Computed values

HSE run on As dangling bond (backed by one Al, one Ga and one In) with added O near the interface of Al2O3 on As-terminated In0.5Ga0.5As(001), bottom As-terminated (001) In0.5Ga0.5As/Al2O3 interface #2, site 0.8 Å into In0.5Ga0.5As (remark: one site in one model; a metastable level; a lower structure may be missing; the passivant also bonds to other atoms; this method missed its lab check) finished: (0/-1) charge transition level above the VBM of In0.5Ga0.5As = 0.30 eV
r²SCAN run on Ga-for-As substitution near the interface of pseudomorphic In0.5Ga0.5As on InP(001), z = 6.7 Å into In0.5Ga0.5As, with z = 0 at interface 1, site surrounded by 2 Ga and 2 In nearest neighbours (remark: one site in one model; one charge is only metastable; the same calculation in HSE06 missed its lab check) finished: (0/-1) charge transition level above the VBM of In0.5Ga0.5As = 0.23 eV, (-1/-2) charge transition level above the VBM of In0.5Ga0.5As = 0.56 eV